DFT results

compound, symmetry, system, theory, remark, result
GaSbSeTe2, Imm2, "+1.5% uniaxial strain along [001], other dimensions held", GGA-PBEsol, doubtful, average DOS within approximately ±0.2 eV of the Fermi level 0.357 states/eV per atom
rutile NbO₂, -, -, LAK, -, average DOS within approximately ±0.2 eV of the Fermi level 0.444 states/eV per atom
MgTaOs2C4, P4mm, -, GGA-PBE, -, average DOS within approximately ±0.2 eV of the Fermi level 0.300 states/eV per atom
Hf₄Cr₂BN, P-3m1, -, GGA-PBEsol, -, average DOS within approximately ±0.2 eV of the Fermi level 0.869 states/eV per atom; spin polarization around the Fermi energy 5.18 %; maximum local spin moment 2.399 μB
Sb₂S, P4/nmm, in the Sb₂Se lattice, r2SCAN+rVV10, -, average DOS within approximately ±0.2 eV of the Fermi level 0.494 states/eV per atom
Ti₃BC₂, I4/mmm, at p = 16 GPa, optB88-vdW, -, average DOS within approximately ±0.2 eV of the Fermi level 0.270 states/eV per atom
Cu₃Cd₃P₄, P-43m, -, GGA-PBEsol, -, average DOS within approximately ±0.2 eV of the Fermi level 0.487 states/eV per atom
PtPdNi₂Si₄, Pm, -1% isotropic strain within the (010) plane, GGA-PBEsol, -, average DOS within approximately ±0.2 eV of the Fermi level 0.313 states/eV per atom; total energy per atom referenced to zero strain 1.521 meV/atom; mean in-plane stress σ∥ (positive = tensile) -1.728 GPa
B2 ZrRu, Pm-3m, -, DFT-LDA, -, average DOS within approximately ±0.2 eV of the Fermi level 0.312 states/eV per atom; mean Fermi speed 5.881 10⁵ m/s
La₂CoZrO₆, P4/mmm, -, TPSS, -, average DOS within approximately ±0.2 eV of the Fermi level 0.107 states/eV per atom; spin polarization around the Fermi energy 48.29 %; maximum local spin moment 0.943 μB
Pt₂Si, P6₃/mmc, at p = 8 GPa, GGA-PBEsol, -, average DOS within approximately ±0.2 eV of the Fermi level 0.445 states/eV per atom
Nb₃ZrC₂, Cm, -, r²SCAN, -, average DOS within approximately ±0.2 eV of the Fermi level 0.624 states/eV per atom